cubic TaNb$_{6}$Ag (Pm$\bar{3}$, #200) | MACE-MPA-0 (machine-learned potential) (remark: without LO-TO splitting) | highest-frequency Γ mode without LO–TO splitting: 215 1/cm
tetragonal RuCu$_{8}$ (I4/mmm, #139), at 9 GPa | HSE06 | calculated E$_{g}$: 0.00 eV